{"formula": "LaBiSnO6", "sg": "P-31c", "case": "at 300 K", "xc": "r²SCAN", "frequency at 50% cumulative lattice thermal conductivity for 100 nm grains [cm^-1]": 69, "frequency at 90% cumulative lattice thermal conductivity for 100 nm grains [cm^-1]": 245}
{"formula": "double perovskite O6SbSr2Y", "case": "n-type carriers", "xc": "r2SCAN + SOC", "thermoelectric power at 300 K and a carrier density of 1e+18 cm⁻³ [μV K⁻¹]": -394, "thermoelectric power at 300 K and a carrier density of 1e+19 cm⁻³ [μV K⁻¹]": -206, "thermoelectric power at 300 K and a carrier density of 1e+20 cm⁻³ [μV K⁻¹]": -94, "thermoelectric power at 300 K and a carrier density of 1e+21 cm⁻³ [μV K⁻¹]": -44}
{"formula": "triclinic BaCo4InO7", "sg": "P1", "xc": "r2SCAN+U", "energy above the convex hull [meV per atom]": 17, "mass per unit volume [g cm⁻³]": 5.84}
{"formula": "Na4MgGe2Se6", "sg": "C2", "xc": "r²SCAN", "powder SHG coefficient [pm/V]": 4.89, "maximum SHG coefficient d for parallel pump and harmonic polarizations [pm/V]": 11.8, "nonlinear optical Miller delta δM [pm/V]": 0.072}
{"formula": "CsCl-type burnt lime", "case": "n-type carriers", "xc": "HSE06 + SOC", "thermoelectric power at 300 K and a carrier density of 1e+18 cm⁻³ [μV K⁻¹]": -522, "thermoelectric power at 300 K and a carrier density of 1e+19 cm⁻³ [μV K⁻¹]": -326, "thermoelectric power at 300 K and a carrier density of 1e+20 cm⁻³ [μV K⁻¹]": -145, "thermoelectric power at 300 K and a carrier density of 1e+21 cm⁻³ [μV K⁻¹]": -40}
{"formula": "orthorhombic C4H4AgF4N2NbO", "sg": "Cmce", "xc": "r2SCAN+rVV10 and r2SCAN", "frequency of the strongest IR mode [cm^-1]": 692, "IR intensity of the most intense mode [km/mol]": 1515, "sum of IR intensities [km/mol]": 4671, "highest polar LO phonon frequency [cm^-1]": 3235}
{"formula": "tetragonal Ag4BaTe3", "sg": "P4/mmm", "xc": "r2SCAN+rVV10", "lattice vibrational free energy at 50 K [meV per atom]": 11, "lattice vibrational free energy at 100 K [meV per atom]": 0.0, "lattice vibrational free energy at 200 K [meV per atom]": -38, "lattice vibrational free energy at 298 K [meV per atom]": -89, "lattice vibrational free energy at 600 K [meV per atom]": -288, "lattice vibrational free energy at 1000 K [meV per atom]": -612}
{"formula": "monoclinic BGa7N8", "sg": "Cm", "xc": "r²SCAN", "max. longitudinal piezo coefficient e [C m⁻²]": 0.63, "max. longitudinal piezo coefficient d [pC/N]": 1.9, "maximum shear piezoelectric charge constant [pC/N]": 3.2, "abs(dh) [pC/N]": 0.1, "maximum longitudinal piezoelectric voltage coefficient g33* [mV m/N]": 19.4, "maximum k_t² [%]": 0.9}